the PbAgY(10-10) surface (space group No. 189) (6.5 Å thick) was studied in DFT-LDA, where its electron work function equals 3.14 eV.

the Ga4PAs3(010) surface (space group No. 8) (10.1 Å thick) was studied in HSE06@PBE, where its CBM depth below vacuum equals 3.91 eV.

Within DFT (PBE), an isolated sheet of ZrHf2S6 (space group No. 12) (2L) (remark: doubtful) is found to have an effective mass of electrons of 0.45 m0.

Within r2SCAN meta-GGA, the MoW(100) surface (space group No. 12) (4.4 Å thick) is found to have an electron work function of 4.51 eV.

Within rev-vdW-DF2, the zinc-blende SnGe(110) surface (H-terminated 6.6 Å slab) is found to have a CBM depth below vacuum of 4.05 eV.

Within PBE+rVV10L, a slab cut parallel to the (100) plane of FeCo (approximately 8 Å thick) is found to have a density of states within about 0.2 eV of the Fermi energy of 1.077 states/eV per atom and a maximum local spin moment of 2.922 μ_B.

A Sn dopant on an In site (site 2 of 6) in In6PAs3Sb2 (space group No. 8) (1/12 substitution) was studied in DFT (PBEsol) (remark: doubtful), where its substitutional energy equals 0.08 eV.

FeW (space group Pm-3m) was studied in DFT (PBEsol), where its cell volume per atom equals 13.2 Å³/atom.

Within DFT (PBEsol), TiVAl2O6 (space group R-3) is found to have a maximum local spin moment of 2.146 μ_B.

Within MACE-MPA-0 (machine-learned potential), Cd substituting for Al (site 1 of 2) in ScInAl2O6 (space group R3) (1 in 8) is found to have a substitutional energy of 6.16 eV.

A neutral Nb vacancy in MoNbZr2N4 (space group No. 25) (32 atoms per supercell) was studied in DFT (PBE), where its density of states within about 0.4 eV of the Fermi energy equals 0.341 states/eV per atom.

Within r2SCAN meta-GGA, Ag substituting for Ni in NiTi (space group P21/m) (under -1.5% of biaxial strain in the (010) plane, 8.33% Ag) is found to have a density of states within about 0.4 eV of the Fermi energy of 0.780 states/eV per atom.

Within DFT (PBEsol), the (100) surface of ZrCuSiP (space group P4/nmm) (5.3 Å film) is found to have a density of states within about 0.2 eV of the Fermi energy of 0.642 states/eV per atom.

Within DFT (PBEsol), Fe substituting for Co in MnCoTe (space group F-43m) (1 in 8) is found to have a lattice constant a of 5.766 Å, an average bond length at the dopant site (8 nearest neighbors) of 2.495 Å and a change in average atomic volume of -0.172 %.

Within PBE+D3(BJ), a neutral interstitial Cu atom in W2S3Te (space group No. 156) (24 atoms per supercell) (remark: doubtful) is found to have a total magnetization of the cell of 0.237 μ_B and a maximum local spin moment of 0.058 μ_B.

Within DFT (PBE), a (100) film of Ta6C5Si (about 10 Å thick ({110} on the underlying cubic axes), with Nb for the outermost Ta) is found to have a density of states within about 0.2 eV of the Fermi energy of 0.412 states/eV per atom.